First-principles data

r²SCAN predicts that Li3Mn3RhS8 (space group R-3m) has an E_form of -1.01 eV atom⁻¹.
r²SCAN+rVV10 gives C16H12N3O4Re (space group P-1) an E_form of -0.24 eV atom⁻¹.
r²SCAN+rVV10 predicts that CsTlHfCl6 (space group P-31c) has an E_form of -2.04 eV atom⁻¹.
r²SCAN gives NaTl₂PuF₆ (space group C2/m) an E_form of -2.96 eV atom⁻¹.
r²SCAN predicts that Sr2AgAu (space group P21/m) has an E_form of -0.56 eV atom⁻¹.
r²SCAN+rVV10 gives BaSrRhGe (space group R3m) an E_form of -0.55 eV atom⁻¹.
r²SCAN predicts that NbIrPd (space group Cmcm) has an E_form of -0.47 eV atom⁻¹.
r²SCAN predicts that Ca₃Au₆Zn₅ (space group Pmmn) has an E_form of -0.56 eV atom⁻¹.
r²SCAN predicts that La₂Rh₅Ge₄ (space group Fmmm) has an E_form of -0.86 eV atom⁻¹.
r²SCAN+rVV10 gives C₄H₄CdN₁₀ (space group Pbcn) an E_form of 0.01 eV atom⁻¹.
r²SCAN gives LaAgGa (space group C2/m) an E_form of -0.53 eV atom⁻¹.
r²SCAN+rVV10 gives Fr2MnTe2S6 (space group P-3c1) an E_form of -0.69 eV atom⁻¹.
r²SCAN gives Ca₄CdO₅ (space group C2/m) an E_form of -2.84 eV atom⁻¹.
r²SCAN gives BaMg₂Pt₃ (space group P6/mmm) an E_form of -0.81 eV atom⁻¹.
r²SCAN predicts that Sr3Ir4Ga2 (space group C2/m) has an E_form of -0.48 eV atom⁻¹.
r²SCAN predicts that TiNiH3 (space group Cmcm) has an E_form of -0.35 eV atom⁻¹.